MgHf2Ir [Fm-3m] by optB88-vdW => volume 18.7 Å³/atom
CrN2 (chromium dinitride) [P-6m2] by PET-OMat-S+D3(BJ) (machine-learned potential) => volume 7.8 Å³/atom
Ti8In [I4/mmm] by DFT (r2SCAN) => volume 17.7 Å³/atom
Cd2SnSiAs4 [I-4] by hybrid DFT (HSE06) => calculated smallest direct gap 0.829 eV, hole mass (harmonic mean over directions) 0.140 m_e
NiAg2In4 [R-3m] by hybrid DFT (HSE06) => calculated band gap 0.00 eV
MgCu2GeSeTe3 [Cm] by DFT (PBEsol) => volume 26.4 Å³/atom
gamma-tellurium dioxide [P2_12_12_1], uniaxial strain ∥ [100]: -2.4% by DFT (r2SCAN) => energy relative to the unstrained cell 1.747 meV/atom, uniaxial stress, positive in tension -1.478 GPa
TiNiCo5 [P4/mmm] by PET-OMat-S (machine-learned potential) => volume 12.3 Å³/atom